YAmO4 (yttrium americium oxide) in R-3m; r2SCAN; formation energy from the elements -3.2 eV per atom
PSe in C2/m; r2SCAN+rVV10; formation energy from the elements 0.0 eV per atom
Ta6Ni16Si7 (tantalum nickel silicide) in Fm-3m; r2SCAN; formation energy from the elements -0.6 eV per atom
AlPoI in P21/c; r2SCAN+rVV10; formation energy from the elements -0.5 eV per atom
MnGe (manganese monogermanide) in P6_3/mmc; r2SCAN; formation energy from the elements -0.1 eV per atom
Ba3AuO (barium gold oxide) in C2/m; r2SCAN+rVV10; formation energy from the elements -1.3 eV per atom
Ti-Pd-Sn compound Ti3Pd4Sn2 in P-3m1; r2SCAN; formation energy from the elements -0.6 eV per atom
Y-Ni-Pd compound Y4Ni3Pd in Pmm2; r2SCAN; formation energy from the elements -0.5 eV per atom
ordered W0.5Mo0.5 in Cmme; r2SCAN; formation energy from the elements 0.0 eV per atom
Sc-Mg-Bi compound Sc6MgBi2 in P-62m; r2SCAN; formation energy from the elements -0.4 eV per atom
Ni3VSb2(PO4)6 in R3; r2SCAN+U; formation energy from the elements -2.0 eV per atom
Rb2LaCeS4 (rubidium lanthanum cerium sulfide) in P2/m; r2SCAN+rVV10; formation energy from the elements -2.2 eV per atom